When triclinic Zr5Sc2GeSe14 in P-1, no. 2 is calculated with r2SCAN, the energy above competing phases is 28 meV/atom.

When La6XeO12 in R-3 is calculated with r2SCAN+rVV10, the volume is 16.4 Å³ per atom.

When monoclinic BeCdTe2 in Cc, no. 9 is calculated with r2SCAN+rVV10, the shear modulus is 24 GPa and the Young's modulus is 62 GPa.

When cubic BiPtCa in F-43m, no. 216 is calculated with r2SCAN+rVV10, the density is 9.73 g/cm³, the cohesive energy is 4.44 eV/atom and the states at Fermi level is 0.633 per eV per atom.